First-principles data

RPBE on r2SCAN geometries run on Nb (niobium) (space group Im-3m), Si(i) migration (remark: not checked against measurements) finished: E_sol of Si at the highest saddle point (μ_Si = E_bulk) = 1.79 eV
optB86b-vdW on r2SCAN geometries run on TiB2 (space group P6/mmm), Co migration by the interstitial mechanism (remark: not checked against measurements; may not be converged with the cell's size) finished: E_sol of Co at the highest saddle point (μ_Co = E_bulk) = 7.03 eV
r²SCAN run on WSi2 (tungsten disilicide) (space group I4/mmm), Ag(i) migration (remark: not checked against measurements; may not be converged with the cell's size) finished: E_sol of Ag at the highest saddle point (μ_Ag = E_bulk) = 10.03 eV
PBEsol on r2SCAN geometries run on W (tungsten) (space group Pm-3n), Co(i) migration (remark: not checked against measurements) finished: E_sol of Co at the highest saddle point (μ_Co = E_bulk) = 5.10 eV
optB86b-vdW on r2SCAN geometries run on Zr (zirconium) (space group P63/mmc), Cu(i) migration (remark: not checked against measurements; a lower path may be missing) finished: E_sol of Cu at the highest saddle point (μ_Cu = E_bulk) = 1.76 eV
optB86b-vdW on r2SCAN geometries run on Ti (titanium) (space group P63/mmc), Ag(i) migration (remark: not checked against measurements) finished: E_sol of Ag at the highest saddle point (μ_Ag = E_bulk) = 3.25 eV, relative energy of the true interstitial configuration, referenced to the most stable configuration with the atom on a host site = 0.50 eV
optB86b-vdW on r2SCAN geometries run on MoSi2 (molybdenum disilicide) (space group I4/mmm), Ti(i) migration (remark: not checked against measurements; may not be converged with the cell's size) finished: E_sol of Ti at the highest saddle point (μ_Ti = E_bulk) = 6.52 eV
RPBE on r2SCAN geometries run on HfB2 (hafnium diboride) (space group P6/mmm), Cu(i) migration (remark: not checked against measurements; may not be converged with the cell's size) finished: E_sol of Cu at the highest saddle point (μ_Cu = E_bulk) = 9.87 eV
optB86b-vdW on r2SCAN geometries run on Ta (tantalum) (space group Im-3m), Ru(i) migration (remark: not checked against measurements; a lower path may be missing) finished: E_sol of Ru at the highest saddle point (μ_Ru = E_bulk) = 3.54 eV
optB86b-vdW on r2SCAN geometries run on ZrB2 (space group P6/mmm), Ru migration by the interstitial mechanism (remark: not checked against measurements; may not be converged with the cell's size) finished: E_sol of Ru at the highest saddle point (μ_Ru = E_bulk) = 11.07 eV